Simulation summary

NiCoFeMn (Pmm2) by DFT-r2SCAN (remark: not the ground state) => near-Fermi-level density of states (DOS, window half-width ≈ 0.2 eV) 0.734 states/eV per atom, average vF 3.360 10⁵ m/s, spin polarization near the Fermi level -48.68 %, max. atomic spin moment ms 3.256 μB
Ti3HfSi3Ge (Pm), uniaxial [001] strain of +2%, laterally clamped by rev-vdW-DF2 => near-Fermi-level density of states (DOS, window half-width ≈ 0.2 eV) 0.329 states/eV per atom